Simulation summary

| Compound | Symmetry | Method | Remark | Result |
|---|---|---|---|---|
| Ti4GaC2S | P-6m2 | DFT (r2SCAN) | - | bulk modulus 165 GPa |
| Na3FeH7 | P4_2/mnm | DFT (r2SCAN) | - | mean Bader charge (Na) 0.85 e; mean Bader charge (Fe) 0.53 e; mean Bader charge (H) -0.44 e |
| RbCe2SbS8 | Cm | r²SCAN+rVV10 | - | nearest neighbours (S–S) 2.06 Å; nearest neighbours (Sb–S) 2.44 Å; nearest neighbours (Ce–S) 2.73 Å; nearest neighbours (Rb–S) 3.24 Å |
| Zr6IrN4 | Cmcm | DFT (r2SCAN) | - | states at Fermi level with spin-orbit coupling 0.37 per eV per atom; cohesive energy with spin-orbit coupling 6.99 eV/atom |
| Mg2Ni5CuB2 | P4/mbm | DFT (r2SCAN) | metallic, and in good metals electrons carry most of the heat | bulk over shear modulus 2.36; longitudinal sound speed 6.26 km/s; transverse sound speed 3.26 km/s; mean sound speed 3.65 km/s; Debye temperature 493 K; minimum lattice thermal conductivity 1.5 W/(m K) |
| MnAl2(PO4)2(OH)2·8H2O | P-1 | r²SCAN+U | - | hole mass (at 5° from [110]) 27 m_e |
| BaMnSe3 | P2_1/m | r²SCAN+rVV10 | - | site moments (Mn) 3.29 μB |
| Cs3Ca2I2Br5 | I4/mmm | r²SCAN+rVV10 | - | hydrostatic bulk modulus 18.6 GPa |
| Y3Pt2Zn | P4/mmm | DFT (r2SCAN) | - | mean Bader charge (Y) 1.67 e; mean Bader charge (Pt) -1.89 e; mean Bader charge (Zn) -1.23 e |
| ordered GeTe0.8S0.2 | Imm2 | r²SCAN+rVV10 | - | mean Bader basin volume (Ge) 20.3 Å³; mean Bader basin volume (Te) 32.4 Å³; mean Bader basin volume (S) 27.0 Å³ |
| Mg7Au2 | P-3m1 | DFT (r2SCAN) | - | colour CIELAB (L*) 92; colour CIELAB (a*) 0.00; colour CIELAB (b*) 2; colour CIELAB (C*) 2 |
| Li2USn3Se6 | C2/m | r²SCAN+rVV10 | - | net moment 0.00 μB/atom |
| CuRh3O6 | Cmmm | DFT (r2SCAN) | - | volume 10.9 Å³/atom |
| NaPu4O12 | C2/m | DFT (r2SCAN) | - | states at Fermi level with spin-orbit coupling 0.12 per eV per atom |
| LaY3Al8 | P3m1 | DFT (r2SCAN) | - | states at the Fermi level per eV per atom of its element (La 5d) 0.82; states at the Fermi level per eV per atom of its element (La 4f) 0.078; states at the Fermi level per eV per atom of its element (Y 4d) 0.90; states at the Fermi level per eV per atom of its element (Al 3p) 0.28 |
| Sr6CeO8 | Fm-3m | DFT (r2SCAN) | - | r2SCAN gap without the coupling 2.89 eV |